Computed values

wurtzite AlN in P63mc, rhenium-for-aluminum substitution, uncharged defects at 1E20/cm3, mean over crystal directions by PBEsol (partly with r2SCAN force constants) + T-matrix and Boltzmann transport (remark: the same calculation in r2SCAN missed its lab check) -> reduction of the lattice thermal conductivity at 300 K 71 %, added thermal resistivity at 300 K 7.8 m K/kW
monoclinic HfO2, lithium-for-hafnium substitution, defects of charge -3 at 1×10²⁰ cm⁻³, no scattering by free electrons or holes, mean over crystal directions by r2SCAN + T-matrix and Boltzmann transport (remark: this method missed its lab check on dopants that give free carriers; the defect's scattering is probably a little low; the host's anharmonic force constants fit less well than usual; rough, as an atom is too loosely held to be harmonic) -> reduction of the lattice thermal conductivity at 300 K 28 %, added thermal resistivity at 300 K 30 m K/kW
zinc-blende BN, chlorine-for-nitrogen substitution, charge state +1, 1 unpaired electron, free-carrier scattering neglected, defect concentration 1 × 10²⁰ cm⁻³ by r2SCAN + T-matrix and Boltzmann transport (remark: this method missed its lab check on dopants that give free carriers; the defect's scattering is probably a little low; leaves out scattering by the defect's spin or reorientation) -> reduction of the lattice thermal conductivity at 300 K 51 %, added thermal resistivity at 300 K 1.3 m K/kW
zinc-blende GeSi in F-43m, magnesium-for-germanium substitution, ordered structure, neutral charge state, 2 unpaired electrons, defect concentration 1×10²⁰ cm⁻³ by HSE06 (partly with r2SCAN force constants) + T-matrix and Boltzmann transport (remark: the same calculation in r2SCAN missed its lab check; leaves out scattering by the defect's spin or reorientation; the change in the bonds probably reaches beyond the atoms calculated; rough, as its electronic state depends on the k-points; the real, disordered material conducts heat much less well) -> reduction of the lattice thermal conductivity at 300 K 66 %, added thermal resistivity at 300 K 15 m K/kW
α-BeO, boron-for-beryllium substitution, q = -1, B relaxed off-site, no electron–phonon scattering, defect density 1e20 cm⁻³, isotropic average by PBEsol (partly with r2SCAN force constants) + T-matrix and Boltzmann transport (remark: the same calculation in r2SCAN missed its lab check on dopants that give free carriers; the defect's scattering is probably a little low) -> reduction of the lattice thermal conductivity at 300 K 61 %, added thermal resistivity at 300 K 4.2 m K/kW
wurtzite GaN in P63mc, Ti on Ga's site, charge +1, no free-carrier scattering, 1e20 defects/cm³, averaged over directions by r2SCAN + T-matrix and Boltzmann transport (remark: this method missed its lab check on dopants that give free carriers; the defect's scattering is probably a little low) -> reduction of the lattice thermal conductivity at 300 K 25 %, added thermal resistivity at 300 K 1.4 m K/kW
ZnInGaO4 in R3m, vacancy on Ga's site, ordered model, charge -3, no free-carrier scattering, 1e20 defects/cm³, averaged over directions by PBEsol (partly with r2SCAN force constants) + T-matrix and Boltzmann transport (remark: the same calculation in r2SCAN missed its lab check on dopants that give free carriers; the defect's scattering is probably a little low; the real, disordered material conducts heat much less well; probably a little high, from the phonon mesh; a lower structure may have been missed; this charge state may not be the stable one) -> reduction of the lattice thermal conductivity at 300 K 30 %, added thermal resistivity at 300 K 19 m K/kW
zinc-blende AlP in F-43m, Ga on Al's site, neutral, 1e20 defects/cm³ by r2SCAN + T-matrix and Boltzmann transport (remark: this method missed its lab check) -> reduction of the lattice thermal conductivity at 300 K 41 %, added thermal resistivity at 300 K 6.6 m K/kW
diamond (C), chlorine at a substitutional site, defect density 1e20 cm-3, -1 charge state, 2 unpaired spins, electron-phonon scattering not included by HSE06 (partly with r2SCAN force constants) + T-matrix and Boltzmann transport (remark: the same calculation in r2SCAN missed its lab check on dopants that give free carriers; leaves out scattering by the defect's spin or reorientation; from a small supercell, whose images affect the defect strongly) -> reduction of the lattice thermal conductivity at 300 K 75 %, added thermal resistivity at 300 K 1.2 m K/kW
beta-Si3N4, carbon-for-silicon substitution, uncharged defects at 1E20/cm3, mean over crystal directions by HSE06 (partly with r2SCAN force constants) + T-matrix and Boltzmann transport (remark: the same calculation in r2SCAN missed its lab check; this method makes the pure crystal's conductivity far too high; a defect's relative effect may be much too large) -> reduction of the lattice thermal conductivity at 300 K 23 %
cubic BP, tantalum-for-boron substitution, 1E20 defects/cm3 of charge +2, Ta relaxes away from the ideal site, phonon scattering by carriers not included by HSE06 (partly with r2SCAN force constants) + T-matrix and Boltzmann transport (remark: the same calculation in r2SCAN missed its lab check on dopants that give free carriers; from a small supercell, whose images affect the defect strongly) -> reduction of the lattice thermal conductivity at 300 K 81 %, added thermal resistivity at 300 K 7.7 m K/kW
ZB InP, bismuth-for-indium substitution, electrically neutral, 1x10^20 defects/cc by HSE06 (partly with r2SCAN force constants) + T-matrix and Boltzmann transport (remark: the same calculation in r2SCAN missed its lab check; from a small supercell, whose images affect the defect strongly) -> reduction of the lattice thermal conductivity at 300 K 70 %, added thermal resistivity at 300 K 32 m K/kW